Relaxed structures from a DFT study of the etch step (*Si)2GeCl2 + HCl(g) → (*Si)GeCl3 + *SiH (HCl breaking the Ge-Si back bond; once the site has reacted with 1 HCl) on Si0.5Ge0.5(100)-(2×1), with one Cl on each dimer atom

They can include metastable forms, forms that only their symmetry keeps from distorting, and reference structures, such as a clean host or a free molecule. Many lattices were held, and may come from another functional. Learned potentials proposed many of the starting structures, and made any amorphous part.

A slab (9 Cl, 28 Ge, 17 H and 28 Si atoms), relaxed in r2SCAN+rVV10 with the first 32 atoms held:
82
Lattice="11.0667 0 0 0 11.0667 0 0 0 25" pbc="T T F"
H 3.596 0.844 6.008
H 9.13 0.837 6.005
H 4.705 1.918 6.013
H 10.255 1.961 6.027
H 0.814 3.578 6.035
H 6.37 3.603 6.013
H 1.926 4.693 6.019
H 7.489 4.716 6.039
H 9.122 6.337 6.039
H 3.593 6.367 6
H 4.722 7.495 6.027
H 10.248 7.492 6.04
H 0.82 9.111 6.042
H 6.348 9.117 6.04
H 1.931 10.231 6.012
H 7.464 10.232 6.009
Ge 2.767 0 6.954
Ge 8.3 0 6.954
Si 0 2.767 6.954
Ge 5.533 2.767 6.954
Ge 2.767 5.533 6.954
Si 8.3 5.533 6.954
Si 0 8.3 6.954
Si 5.533 8.3 6.954
Si 1.383 1.383 8.337
Ge 6.917 1.383 8.337
Si 4.15 4.15 8.337
Ge 9.683 4.15 8.337
Si 1.383 6.917 8.337
Si 6.917 6.917 8.337
Ge 4.15 9.683 8.337
Ge 9.683 9.683 8.337
Si 2.729 2.801 9.666
Si 0.052 5.514 9.699
Ge 5.554 5.534 9.72
Ge 2.743 8.292 9.739
Si 8.253 8.302 9.693
Si 5.547 11.047 9.721
Ge -0.001 0.029 9.757
Ge 8.318 2.755 9.782
Ge 4.115 1.384 11.003
Ge 9.663 6.896 10.998
Si 1.372 4.123 11.11
Si 6.949 4.182 11.097
Si 1.383 9.692 11.092
Si 9.682 1.374 11.188
Ge 4.201 6.964 11.185
Ge 6.904 9.669 11.184
Ge 5.548 2.776 12.389
Si 8.314 5.548 12.423
Ge 11.034 8.298 12.421
Si 2.767 11.043 12.39
Si 0.016 2.712 12.492
Ge 2.782 5.52 12.52
Ge 8.315 0.013 12.657
Si 5.536 8.331 12.681
Si 1.394 1.29 13.78
Ge 9.668 4.114 13.825
Ge 4.227 4.152 13.904
Si 6.972 6.839 13.888
Ge 1.394 6.957 13.885
Si 9.78 9.656 13.941
Si 4.103 9.817 13.914
Ge 6.783 1.418 14.008
Ge 3.161 2.295 15.031
Si 10.848 5.729 15.08
H 9.764 6.749 15.071
Ge 2.253 8.886 15.126
Si 0.49 10.628 15.11
Si 4.87 0.578 15.202
Ge 7.764 3.322 15.171
Si 6.039 5.098 15.159
Ge 8.345 8.265 15.29
Cl 6.801 9.626 16.028
Cl 11.048 0.115 17.011
Cl 2.545 2.854 17.031
Cl 0.238 5.244 16.99
Cl 5.557 5.659 17.063
Cl 8.303 2.871 17.219
Cl 2.738 8.374 17.174
Cl 4.916 0.48 17.257
Cl 8.987 7.728 17.294

A slab (10 Cl, 28 Ge, 18 H and 28 Si atoms), relaxed in r2SCAN+rVV10 with the first 32 atoms held:
84
Lattice="11.0667 0 0 0 11.0667 0 0 0 27.5" pbc="T T F"
H 3.596 0.844 6.008
H 9.13 0.837 6.005
H 4.705 1.918 6.013
H 10.255 1.961 6.027
H 0.814 3.578 6.035
H 6.37 3.603 6.013
H 1.926 4.693 6.019
H 7.489 4.716 6.039
H 9.122 6.337 6.039
H 3.593 6.367 6
H 4.722 7.495 6.027
H 10.248 7.492 6.04
H 0.82 9.111 6.042
H 6.348 9.117 6.04
H 1.931 10.231 6.012
H 7.464 10.232 6.009
Ge 2.767 0 6.954
Ge 8.3 0 6.954
Si 0 2.767 6.954
Ge 5.533 2.767 6.954
Ge 2.767 5.533 6.954
Si 8.3 5.533 6.954
Si 0 8.3 6.954
Si 5.533 8.3 6.954
Si 1.383 1.383 8.337
Ge 6.917 1.383 8.337
Si 4.15 4.15 8.337
Ge 9.683 4.15 8.337
Si 1.383 6.917 8.337
Si 6.917 6.917 8.337
Ge 4.15 9.683 8.337
Ge 9.683 9.683 8.337
Si 2.728 2.802 9.664
Si 0.051 5.513 9.697
Ge 5.55 5.534 9.719
Ge 2.743 8.292 9.739
Si 8.253 8.302 9.691
Si 5.546 11.047 9.72
Ge -0.001 0.028 9.756
Ge 8.319 2.752 9.781
Ge 4.108 1.381 11
Ge 9.66 6.894 10.994
Si 1.369 4.12 11.108
Si 6.945 4.177 11.091
Si 1.38 9.69 11.091
Si 9.681 1.37 11.189
Ge 4.194 6.96 11.183
Ge 6.902 9.665 11.182
Ge 5.544 2.771 12.383
Si 8.311 5.543 12.415
Ge 11.033 8.292 12.419
Si 2.761 11.043 12.389
Si 0.016 2.709 12.493
Ge 2.776 5.516 12.518
Ge 8.311 0.006 12.657
Si 5.53 8.327 12.674
Si 1.39 1.287 13.785
Ge 9.665 4.114 13.82
Ge 4.222 4.145 13.897
Si 6.962 6.828 13.875
Ge 1.392 6.953 13.886
Si 9.785 9.652 13.939
Si 4.099 9.814 13.906
Ge 6.778 1.412 14
Ge 3.16 2.291 15.03
Si 10.845 5.725 15.081
H 9.764 6.751 15.082
Ge 2.258 8.879 15.127
Si 0.495 10.619 15.115
Si 4.865 0.573 15.198
Ge 7.76 3.315 15.159
Si 6.033 5.088 15.153
Ge 8.343 8.25 15.267
Cl 6.829 9.644 16.005
Cl 11.054 0.086 17.021
Cl 2.549 2.846 17.031
Cl 0.238 5.244 16.992
Cl 5.546 5.655 17.052
Cl 4.917 0.458 17.248
Cl 8.305 2.859 17.203
Cl 2.779 8.368 17.161
Cl 8.924 7.677 17.299
H 6.884 8.307 18.667
Cl 5.897 8.427 19.481

A slab (10 Cl, 28 Ge, 18 H and 28 Si atoms), relaxed in r2SCAN+rVV10 with the first 32 atoms held:
84
Lattice="11.0667 0 0 0 11.0667 0 0 0 27.5" pbc="T T F"
H 3.596 0.844 6.008
H 9.13 0.837 6.005
H 4.705 1.918 6.013
H 10.255 1.961 6.027
H 0.814 3.578 6.035
H 6.37 3.603 6.013
H 1.926 4.693 6.019
H 7.489 4.716 6.039
H 9.122 6.337 6.039
H 3.593 6.367 6
H 4.722 7.495 6.027
H 10.248 7.492 6.04
H 0.82 9.111 6.042
H 6.348 9.117 6.04
H 1.931 10.231 6.012
H 7.464 10.232 6.009
Ge 2.767 0 6.954
Ge 8.3 0 6.954
Si 0 2.767 6.954
Ge 5.533 2.767 6.954
Ge 2.767 5.533 6.954
Si 8.3 5.533 6.954
Si 0 8.3 6.954
Si 5.533 8.3 6.954
Si 1.383 1.383 8.337
Ge 6.917 1.383 8.337
Si 4.15 4.15 8.337
Ge 9.683 4.15 8.337
Si 1.383 6.917 8.337
Si 6.917 6.917 8.337
Ge 4.15 9.683 8.337
Ge 9.683 9.683 8.337
Si 2.728 2.802 9.664
Si 0.052 5.513 9.698
Ge 5.551 5.534 9.719
Ge 2.744 8.292 9.739
Si 8.254 8.302 9.691
Si 5.547 11.046 9.72
Ge -0.001 0.028 9.757
Ge 8.319 2.753 9.781
Ge 4.112 1.382 11
Ge 9.662 6.896 10.996
Si 1.37 4.12 11.109
Si 6.947 4.178 11.092
Si 1.38 9.689 11.092
Si 9.681 1.37 11.189
Ge 4.198 6.961 11.183
Ge 6.903 9.665 11.182
Ge 5.546 2.772 12.385
Si 8.313 5.544 12.416
Ge 11.034 8.294 12.421
Si 2.764 11.043 12.388
Si 0.015 2.709 12.493
Ge 2.78 5.518 12.517
Ge 8.314 0.003 12.659
Si 5.534 8.328 12.676
Si 1.389 1.284 13.783
Ge 9.667 4.114 13.822
Ge 4.222 4.145 13.901
Si 6.964 6.826 13.877
Ge 1.397 6.956 13.885
Si 9.781 9.646 13.946
Si 4.1 9.815 13.906
Ge 6.781 1.412 14.001
Ge 3.155 2.292 15.031
Si 10.854 5.724 15.08
H 9.773 6.751 15.071
Ge 2.258 8.882 15.128
Si 0.491 10.619 15.117
Si 4.865 0.577 15.196
Ge 7.762 3.316 15.163
Si 6.034 5.09 15.156
Ge 8.357 8.227 15.283
Cl 6.816 9.621 16.01
Cl 11.056 0.099 17.02
Cl 2.549 2.84 17.035
Cl 0.245 5.245 16.99
Cl 5.559 5.666 17.055
Cl 4.923 0.467 17.249
Cl 8.309 2.864 17.206
Cl 2.784 8.377 17.164
Cl 8.944 7.686 17.301
H 6.144 8.766 18.298
Cl 5.756 8.469 19.485

A slab (10 Cl, 28 Ge, 18 H and 28 Si atoms), relaxed in r2SCAN+rVV10 with the first 32 atoms held:
84
Lattice="11.0667 0 0 0 11.0667 0 0 0 27.5" pbc="T T F"
H 3.596 0.844 6.008
H 9.13 0.837 6.005
H 4.705 1.918 6.013
H 10.255 1.961 6.027
H 0.814 3.578 6.035
H 6.37 3.603 6.013
H 1.926 4.693 6.019
H 7.489 4.716 6.039
H 9.122 6.337 6.039
H 3.593 6.367 6
H 4.722 7.495 6.027
H 10.248 7.492 6.04
H 0.82 9.111 6.042
H 6.348 9.117 6.04
H 1.931 10.231 6.012
H 7.464 10.232 6.009
Ge 2.767 0 6.954
Ge 8.3 0 6.954
Si 0 2.767 6.954
Ge 5.533 2.767 6.954
Ge 2.767 5.533 6.954
Si 8.3 5.533 6.954
Si 0 8.3 6.954
Si 5.533 8.3 6.954
Si 1.383 1.383 8.337
Ge 6.917 1.383 8.337
Si 4.15 4.15 8.337
Ge 9.683 4.15 8.337
Si 1.383 6.917 8.337
Si 6.917 6.917 8.337
Ge 4.15 9.683 8.337
Ge 9.683 9.683 8.337
Si 2.729 2.802 9.664
Si 0.052 5.514 9.699
Ge 5.55 5.535 9.721
Ge 2.744 8.293 9.74
Si 8.254 8.302 9.691
Si 5.547 11.046 9.719
Ge 0 0.026 9.757
Ge 8.319 2.754 9.778
Ge 4.111 1.38 10.999
Ge 9.663 6.897 10.997
Si 1.372 4.122 11.109
Si 6.948 4.179 11.09
Si 1.379 9.686 11.096
Si 9.682 1.373 11.183
Ge 4.196 6.962 11.186
Ge 6.902 9.663 11.181
Ge 5.546 2.775 12.381
Si 8.317 5.542 12.415
Ge 11.03 8.293 12.43
Si 2.766 11.039 12.389
Si 0.019 2.708 12.487
Ge 2.775 5.523 12.524
Ge 8.312 0.01 12.648
Si 5.536 8.327 12.681
Si 1.394 1.288 13.778
Ge 9.671 4.109 13.816
Ge 4.227 4.151 13.898
Si 6.974 6.826 13.882
Ge 1.389 6.955 13.902
Si 9.776 9.663 13.941
Si 4.1 9.814 13.913
Ge 6.78 1.41 13.994
Ge 3.162 2.297 15.024
Si 10.837 5.72 15.089
H 9.744 6.731 15.077
Ge 2.252 8.887 15.134
Si 0.488 10.631 15.115
Si 4.869 0.579 15.196
Ge 7.766 3.308 15.153
Si 6.045 5.086 15.154
Ge 8.34 8.266 15.278
Cl 6.751 9.56 16.032
Cl 11.063 0.131 17.015
Cl 2.549 2.865 17.02
Cl 0.188 5.222 17.006
Cl 5.598 5.639 17.071
Cl 4.933 0.491 17.248
Cl 8.306 2.865 17.198
Cl 2.748 8.374 17.176
Cl 9.064 7.816 17.289
H 8.398 5.847 18.795
Cl 8.387 5.371 19.986

A slab (10 Cl, 28 Ge, 18 H and 28 Si atoms), relaxed in r2SCAN+rVV10 with the first 32 atoms held:
84
Lattice="11.0667 0 0 0 11.0667 0 0 0 27.5" pbc="T T F"
H 3.596 0.844 6.008
H 9.13 0.837 6.005
H 4.705 1.918 6.013
H 10.255 1.961 6.027
H 0.814 3.578 6.035
H 6.37 3.603 6.013
H 1.926 4.693 6.019
H 7.489 4.716 6.039
H 9.122 6.337 6.039
H 3.593 6.367 6
H 4.722 7.495 6.027
H 10.248 7.492 6.04
H 0.82 9.111 6.042
H 6.348 9.117 6.04
H 1.931 10.231 6.012
H 7.464 10.232 6.009
Ge 2.767 0 6.954
Ge 8.3 0 6.954
Si 0 2.767 6.954
Ge 5.533 2.767 6.954
Ge 2.767 5.533 6.954
Si 8.3 5.533 6.954
Si 0 8.3 6.954
Si 5.533 8.3 6.954
Si 1.383 1.383 8.337
Ge 6.917 1.383 8.337
Si 4.15 4.15 8.337
Ge 9.683 4.15 8.337
Si 1.383 6.917 8.337
Si 6.917 6.917 8.337
Ge 4.15 9.683 8.337
Ge 9.683 9.683 8.337
Si 2.728 2.801 9.664
Si 0.052 5.513 9.699
Ge 5.55 5.535 9.719
Ge 2.744 8.292 9.738
Si 8.255 8.301 9.692
Si 5.548 11.046 9.72
Ge 0 0.027 9.757
Ge 8.319 2.754 9.78
Ge 4.111 1.381 10.999
Ge 9.663 6.896 10.998
Si 1.372 4.121 11.11
Si 6.949 4.182 11.09
Si 1.381 9.688 11.093
Si 9.681 1.371 11.186
Ge 4.197 6.962 11.183
Ge 6.905 9.663 11.182
Ge 5.546 2.776 12.379
Si 8.31 5.548 12.419
Ge 11.036 8.292 12.425
Si 2.765 11.041 12.389
Si 0.017 2.708 12.49
Ge 2.781 5.519 12.519
Ge 8.318 0.003 12.655
Si 5.533 8.327 12.678
Si 1.391 1.285 13.781
Ge 9.672 4.117 13.817
Ge 4.225 4.148 13.899
Si 6.967 6.836 13.886
Ge 1.397 6.952 13.89
Si 9.782 9.648 13.945
Si 4.101 9.815 13.91
Ge 6.778 1.409 13.989
Ge 3.158 2.293 15.026
Ge 7.762 3.313 15.14
Si 10.846 5.728 15.083
H 9.771 6.756 15.061
Ge 2.257 8.882 15.128
Si 0.491 10.622 15.115
Si 4.868 0.578 15.195
Si 6.039 5.09 15.157
Ge 8.339 8.258 15.289
Cl 6.825 9.654 16.018
Cl 11.057 0.1 17.019
Cl 2.539 2.857 17.022
Cl 0.21 5.238 16.998
Cl 5.585 5.618 17.077
Cl 4.923 0.488 17.249
Cl 8.304 2.818 17.193
Cl 2.76 8.363 17.168
Cl 8.929 7.672 17.289
H 8.449 4.655 18.853
Cl 8.653 5.262 19.967

A slab (10 Cl, 28 Ge, 18 H and 28 Si atoms), relaxed in r2SCAN+rVV10 with the first 32 atoms held:
84
Lattice="11.0667 0 0 0 11.0667 0 0 0 27.5" pbc="T T F"
H 3.596 0.844 6.008
H 9.13 0.837 6.005
H 4.705 1.918 6.013
H 10.255 1.961 6.027
H 0.814 3.578 6.035
H 6.37 3.603 6.013
H 1.926 4.693 6.019
H 7.489 4.716 6.039
H 9.122 6.337 6.039
H 3.593 6.367 6
H 4.722 7.495 6.027
H 10.248 7.492 6.04
H 0.82 9.111 6.042
H 6.348 9.117 6.04
H 1.931 10.231 6.012
H 7.464 10.232 6.009
Ge 2.767 0 6.954
Ge 8.3 0 6.954
Si 0 2.767 6.954
Ge 5.533 2.767 6.954
Ge 2.767 5.533 6.954
Si 8.3 5.533 6.954
Si 0 8.3 6.954
Si 5.533 8.3 6.954
Si 1.383 1.383 8.337
Ge 6.917 1.383 8.337
Si 4.15 4.15 8.337
Ge 9.683 4.15 8.337
Si 1.383 6.917 8.337
Si 6.917 6.917 8.337
Ge 4.15 9.683 8.337
Ge 9.683 9.683 8.337
Si 2.727 2.799 9.665
Si 0.034 5.516 9.701
Ge 5.552 5.534 9.732
Ge 2.77 8.277 9.724
Si 8.246 8.295 9.689
Si 5.548 11.028 9.711
Ge 0.007 0.039 9.755
Ge 8.312 2.785 9.792
Ge 4.12 1.363 10.98
Ge 9.647 6.904 11.011
Si 1.441 9.704 11.042
Si 1.361 4.127 11.1
Si 6.954 4.22 11.145
Si 9.689 1.406 11.176
Ge 4.181 6.932 11.209
Ge 6.875 9.63 11.182
Ge 0.031 8.321 12.32
Ge 5.548 2.741 12.358
Si 2.795 11.03 12.396
Si 0.016 2.751 12.508
Ge 2.739 5.5 12.549
Si 8.305 5.611 12.523
Ge 8.317 11.066 12.561
Si 5.497 8.297 12.724
Si 1.378 1.266 13.75
Si 9.782 9.646 13.764
Ge 6.815 1.36 13.934
Ge 4.161 4.039 13.868
Ge 9.688 4.175 13.877
Ge 1.322 6.958 13.882
Si 6.837 6.791 14.035
Si 4.073 9.764 13.97
H 9 8.545 14.363
Si 0.408 10.628 15.033
Ge 3.162 2.175 15.056
Ge 7.796 3.24 15.119
Ge 2.136 8.896 15.123
Si 4.946 0.515 15.177
Si 5.954 4.874 15.167
Si 10.789 5.815 15.196
H 9.756 6.84 15.464
Ge 7.292 7.916 16.156
Cl 8.084 9.901 16.491
Cl 5.24 8.151 16.771
Cl 11.053 0.218 16.92
Cl 0.437 5.134 16.972
Cl 2.604 2.591 17.103
Cl 5.345 4.891 17.12
Cl 5.243 0.392 17.192
Cl 8.344 2.765 17.16
Cl 2.181 8.445 17.251
Cl 8.225 6.731 17.685

A slab (10 Cl, 28 Ge, 18 H and 28 Si atoms), relaxed in r2SCAN+rVV10 with the first 32 atoms held:
84
Lattice="11.0667 0 0 0 11.0667 0 0 0 27.5" pbc="T T F"
H 3.596 0.844 6.008
H 9.13 0.837 6.006
H 4.704 1.918 6.013
H 10.255 1.961 6.027
H 0.814 3.578 6.035
H 6.37 3.603 6.013
H 1.926 4.693 6.019
H 7.489 4.716 6.039
H 9.122 6.337 6.039
H 3.593 6.368 6
H 4.722 7.494 6.027
H 10.248 7.492 6.04
H 0.82 9.111 6.042
H 6.348 9.117 6.04
H 1.931 10.231 6.012
H 7.464 10.232 6.009
Ge 2.767 0 6.954
Ge 8.3 0 6.954
Si 0 2.767 6.954
Ge 5.533 2.767 6.954
Ge 2.767 5.533 6.954
Si 8.3 5.533 6.954
Si 0 8.3 6.954
Si 5.533 8.3 6.954
Si 1.383 1.383 8.337
Ge 6.917 1.383 8.337
Si 4.15 4.15 8.337
Ge 9.683 4.15 8.337
Si 1.383 6.917 8.337
Si 6.917 6.917 8.337
Ge 4.15 9.683 8.337
Ge 9.683 9.683 8.337
Si 2.731 2.803 9.665
Si 0.047 5.529 9.703
Ge 5.539 5.527 9.719
Ge 2.709 8.303 9.75
Si 8.26 8.309 9.687
Si 5.566 11.043 9.708
Ge 0.001 0.027 9.77
Ge 8.34 2.725 9.771
Ge 4.131 1.37 10.975
Si 6.942 4.129 11.045
Ge 9.651 6.911 11.012
Si 1.363 4.127 11.102
Si 1.345 9.69 11.147
Si 9.713 1.38 11.219
Ge 4.146 6.943 11.167
Ge 6.935 9.685 11.179
Si 8.277 5.503 12.34
Ge 5.572 2.733 12.375
Si 2.793 11.055 12.374
Si 0.038 2.747 12.526
Ge 2.729 5.511 12.546
Ge 10.978 8.298 12.525
Si 5.52 8.319 12.575
Ge 8.352 0.024 12.705
Si 6.95 6.853 13.727
Si 1.509 1.366 13.781
Ge 4.266 4.154 13.847
Ge 9.666 4.189 13.817
Si 4.142 9.778 13.841
Ge 6.843 1.434 14.045
Ge 1.327 6.93 13.956
Si 9.841 9.771 14.092
H 8.029 7.687 14.305
Ge 3.316 2.291 15.07
Si 6.033 5.163 15.082
Ge 2.325 8.847 15.091
Si 0.702 10.706 15.12
Si 4.957 0.482 15.161
Ge 7.757 3.423 15.154
Si 10.756 5.766 15.214
H 9.665 6.713 15.543
Ge 8.822 9.294 16.249
Cl 6.94 8.348 16.687
Cl 8.463 0.248 16.9
Cl 0.43 4.974 16.933
Cl 5.379 5.54 16.979
Cl 0.677 0.317 17.05
Cl 2.975 2.828 17.139
Cl 2.869 8.317 17.121
Cl 5.098 0.088 17.156
Cl 8.26 3.375 17.267
Cl 10.186 8.414 17.659
